Calculated properties

Compound, Symmetry, Method, Formation enthalpy [eV atom⁻¹]
MnCrTi, Imma, r²SCAN, -0.01
Cs2AmO2F4, C2/m, r²SCAN, -2.87